Calculated properties

compound & case & functional & remark & result \\
\hline
amorphous-phase Ga$_{2}$O$_{3}$ & O atom (neighbours Ga at 1.80 Å (which has 4 O), Ga at 1.83 Å (4 O); 2.9 Å from the defect) at an O vacancy holding two H (charge 0; as two H on metals; the missing O was bonded to 3 Ga; nearest metals Ga at 1.7 Å, Ga at 2.1 Å, Ga at 2.9 Å, Ga at 3.2 Å and Ga at 3.5 Å) & r2SCAN & not checked against measurements; a learned potential made the glass; with the core hole its sign may differ & initial-state O 1s binding energy relative to the average for oxygen in the defect-free film -0.80 eV; ΔE$_{B}$(O 1s, initial state) with respect to the same site in the defect-free cell -0.67 eV \\
amorphous In-Ga-Zn oxide (In:Ga:Zn = 3:2:1) & O atom (bonded to 3 In; 2.94 Å from the defect) at interstitial H (charge +1; as a hydroxyl; nearest metals In at 2.4 Å, In at 2.6 Å, Ga at 3.0 Å, In at 3.1 Å and In at 3.3 Å) & r2SCAN & not checked against measurements; a learned potential made the glass; without the cell's charged background, about 0.2 eV higher per unit of positive charge; with the core hole its sign may differ & initial-state O 1s binding energy relative to the average for oxygen in the defect-free film 0.13 eV; ΔE$_{B}$(O 1s, initial state) with respect to the same site in the defect-free cell 0.08 eV \\
amorphous InGaZnO$_{4}$ with a low mass density of 4.75 g cm⁻³ & O atom (bonded to 1 In, 1 Ga and 1 Zn; 3.28 Å from the defect) at an O vacancy (charge +2; the missing O was bonded to 2 Ga and 2 Zn; nearest metals Ga at 1.7 Å, Zn at 2.1 Å, Ga at 2.5 Å, Zn at 2.7 Å and Ga at 3.1 Å) & r2SCAN & not checked against measurements; a learned potential made the glass; includes a lasting rearrangement of the glass; without the cell's charged background, about 0.2 eV higher per unit of positive charge; with the core hole its sign may differ & initial-state O 1s binding energy relative to the average for oxygen in the defect-free film 0.26 eV; ΔE$_{B}$(O 1s, initial state) with respect to the same site in the defect-free cell 0.14 eV \\
a-In–Ga–Zn–O with cation ratio In:Ga:Zn = 3:1:2 & O atom (bonded to 3 In and 1 Ga; 3.90 Å from the defect) at interstitial H (charge -1; as a hydroxyl; nearest metals Ga at 2.6 Å, In at 2.7 Å, In at 2.7 Å, Zn at 2.8 Å and Zn at 2.8 Å) & r2SCAN & not checked against measurements; a learned potential made the glass; metals trap two of the electrons, and in HSE06 such forms are almost never as stable as charge +1; includes a lasting rearrangement of the glass; without the cell's charged background, about 0.2 eV higher per unit of positive charge; with the core hole its sign may differ & initial-state O 1s binding energy relative to the average for oxygen in the defect-free film -0.18 eV; ΔE$_{B}$(O 1s, initial state) with respect to the same site in the defect-free cell -0.20 eV \\
a-InGaO (In:Ga = 1:5) & O atom (bonded to 2 Ga; 3.11 Å from the defect) at an O vacancy (charge +2; the missing O was bonded to 2 Ga; nearest metals Ga at 2.7 Å, Ga at 2.7 Å, Ga at 2.9 Å, Ga at 2.9 Å and Ga at 3.4 Å) & r2SCAN & not checked against measurements; a learned potential made the glass; includes a lasting rearrangement of the glass; without the cell's charged background, about 0.2 eV higher per unit of positive charge; with the core hole its sign may differ & initial-state O 1s binding energy relative to the average for oxygen in the defect-free film -0.36 eV; ΔE$_{B}$(O 1s, initial state) with respect to the same site in the defect-free cell 0.00 eV \\
amorphous In-Ga-Zn oxide (In:Ga:Zn = 2:3:1) & O atom (bonded to 2 In and 1 Ga; 3.05 Å from the defect) at an O vacancy (charge +2; the missing O was bonded to 3 In; nearest metals In at 2.2 Å, In at 2.4 Å, In at 2.7 Å, Ga at 2.8 Å and Zn at 3.3 Å) & r2SCAN & not checked against measurements; a learned potential made the glass; without the cell's charged background, about 0.2 eV higher per unit of positive charge; with the core hole its sign may differ & initial-state O 1s binding energy relative to the average for oxygen in the defect-free film 0.05 eV; ΔE$_{B}$(O 1s, initial state) with respect to the same site in the defect-free cell 0.04 eV \\
a-GaZnO (Ga:Zn = 1:5) & O atom (bonded to 4 Zn; 3.34 Å from the defect) at an O vacancy holding two H (charge 0; as two H on metals; the missing O was bonded to 1 Ga and 3 Zn; nearest metals Zn at 1.6 Å, Ga at 2.0 Å, Zn at 2.2 Å, Zn at 2.3 Å and Ga at 3.3 Å) & r2SCAN & not checked against measurements; a learned potential made the glass; with the core hole its sign may differ & initial-state O 1s binding energy relative to the average for oxygen in the defect-free film 0.43 eV; ΔE$_{B}$(O 1s, initial state) with respect to the same site in the defect-free cell -0.11 eV \\
a-GaZnO (Ga:Zn = 1:2) & O atom (bonded to 1 Ga and 2 Zn; 3.89 Å from the defect) at interstitial H (charge -1; as a hydroxyl; nearest metals Zn at 2.5 Å, Ga at 2.5 Å, Zn at 2.6 Å, Ga at 2.7 Å and Zn at 2.8 Å) & r2SCAN & not checked against measurements; a learned potential made the glass; it may ionize in a larger cell; metals trap two of the electrons, and in HSE06 such forms are almost never as stable as charge +1; without the cell's charged background, about 0.2 eV higher per unit of positive charge; with the core hole its sign may differ & initial-state O 1s binding energy relative to the average for oxygen in the defect-free film -0.37 eV; ΔE$_{B}$(O 1s, initial state) with respect to the same site in the defect-free cell 0.10 eV \\
amorphous In-Ga oxide (In:Ga = 3:1) & O atom (bonded to 2 In and 2 Ga; 2.46 Å from the defect) at an O vacancy holding two H (charge +2; as one H on metal and a hydroxyl; the missing O was bonded to 3 In and 1 Ga; nearest metals Ga at 2.0 Å, In at 2.1 Å, In at 2.2 Å, In at 2.4 Å and In at 3.6 Å) & r2SCAN & not checked against measurements; a learned potential made the glass; without the cell's charged background, about 0.2 eV higher per unit of positive charge; with the core hole its sign may differ & initial-state O 1s binding energy relative to the average for oxygen in the defect-free film 0.20 eV; ΔE$_{B}$(O 1s, initial state) with respect to the same site in the defect-free cell 0.38 eV \\
amorphous Ga-Zn oxide (Ga:Zn = 2:1) & O atom (neighbours Ga at 1.89 Å (which has 4 O), Ga at 1.90 Å (4 O), Ga at 2.00 Å (5 O)), defect-free, quenched sample 7 & r2SCAN & not checked against measurements; a learned potential made the glass & initial-state O 1s binding energy relative to the average for oxygen in the defect-free film 0.81 eV \\
a-In–Ga–Zn–O with cation ratio In:Ga:Zn = 3:1:1 & O atom (bonded to 3 In and 1 Zn; 3.87 Å from the defect) at interstitial H (charge +1; as a hydroxyl; nearest metals In at 2.6 Å, In at 2.6 Å, In at 2.6 Å, Ga at 2.7 Å and In at 2.8 Å) & r2SCAN & not checked against measurements; a learned potential made the glass; includes a lasting rearrangement of the glass; without the cell's charged background, about 0.2 eV higher per unit of positive charge; with the core hole its sign may differ & initial-state O 1s binding energy relative to the average for oxygen in the defect-free film 0.40 eV; ΔE$_{B}$(O 1s, initial state) with respect to the same site in the defect-free cell 0.31 eV \\
amorphous In-Ga oxide (In:Ga = 1:2) & O atom (bonded to 1 In and 2 Ga; 3.51 Å from the defect) at an O vacancy holding one H (charge +1; as H on metal; the missing O was bonded to 1 In and 2 Ga; nearest metals Ga at 1.7 Å, In at 2.0 Å, Ga at 2.6 Å, Ga at 3.3 Å and In at 3.4 Å) & r2SCAN & not checked against measurements; a learned potential made the glass; without the cell's charged background, about 0.2 eV higher per unit of positive charge; with the core hole its sign may differ & initial-state O 1s binding energy relative to the average for oxygen in the defect-free film 0.01 eV; ΔE$_{B}$(O 1s, initial state) with respect to the same site in the defect-free cell -0.03 eV \\
a-GaZnO (Ga:Zn = 1:1) & O atom (bonded to 1 Ga and 2 Zn; 2.80 Å from the defect) at an O vacancy holding two H (charge 0; as two H on metals; the missing O was bonded to 1 Ga and 2 Zn; nearest metals Ga at 1.8 Å, Zn at 2.0 Å, Zn at 2.1 Å, Zn at 2.8 Å and Zn at 3.7 Å) & r2SCAN & not checked against measurements; a learned potential made the glass; with the core hole its sign may differ & initial-state O 1s binding energy relative to the average for oxygen in the defect-free film -0.27 eV; ΔE$_{B}$(O 1s, initial state) with respect to the same site in the defect-free cell 0.06 eV \\
a-InZnO (In:Zn = 2:1) & O atom (bonded to 2 In and 2 Zn; 3.17 Å from the defect) at an O vacancy holding two H (charge 0; as two H on metals; the missing O was bonded to 4 In; nearest metals In at 1.7 Å, In at 2.4 Å, In at 2.4 Å, In at 2.8 Å and Zn at 3.7 Å) & r2SCAN & not checked against measurements; a learned potential made the glass; includes a lasting rearrangement of the glass; with the core hole its sign may differ & initial-state O 1s binding energy relative to the average for oxygen in the defect-free film 0.52 eV; ΔE$_{B}$(O 1s, initial state) with respect to the same site in the defect-free cell 0.38 eV \\
a-GaZnO (Ga:Zn = 5:1) & O atom (bonded to 2 Ga and 1 Zn; 3.03 Å from the defect) at interstitial H (charge -1; as H on metal; nearest metals Zn at 1.7 Å, Ga at 1.7 Å, Zn at 2.8 Å, Ga at 3.1 Å and Ga at 3.1 Å) & r2SCAN & not checked against measurements; a learned potential made the glass; usually not the lowest form at this charge; without the cell's charged background, about 0.2 eV higher per unit of positive charge; with the core hole its sign may differ & initial-state O 1s binding energy relative to the average for oxygen in the defect-free film -0.34 eV; ΔE$_{B}$(O 1s, initial state) with respect to the same site in the defect-free cell -0.08 eV \\
a-In–Ga–Zn–O with cation ratio In:Ga:Zn = 1:4:1 & O atom (bonded to 3 Ga; 2.78 Å from the defect) at interstitial H (charge +1; as a hydroxyl; nearest metals Ga at 2.3 Å, Ga at 2.4 Å, Ga at 2.7 Å, Ga at 3.0 Å and Ga at 3.0 Å) & r2SCAN & not checked against measurements; a learned potential made the glass; without the cell's charged background, about 0.2 eV higher per unit of positive charge; with the core hole its sign may differ & initial-state O 1s binding energy relative to the average for oxygen in the defect-free film -0.23 eV; ΔE$_{B}$(O 1s, initial state) with respect to the same site in the defect-free cell -0.07 eV \\
a-In–Ga–Zn–O with cation ratio In:Ga:Zn = 2:1:3 & O atom (bonded to 1 In and 3 Zn; 2.81 Å from the defect) at an O vacancy holding two H (charge 0; as two H on metals; the missing O was bonded to 3 In and 1 Zn; nearest metals In at 2.0 Å, In at 2.1 Å, Zn at 2.5 Å, In at 2.6 Å and Zn at 3.2 Å) & r2SCAN & not checked against measurements; a learned potential made the glass; with the core hole its sign may differ & initial-state O 1s binding energy relative to the average for oxygen in the defect-free film 0.32 eV; ΔE$_{B}$(O 1s, initial state) with respect to the same site in the defect-free cell -0.21 eV \\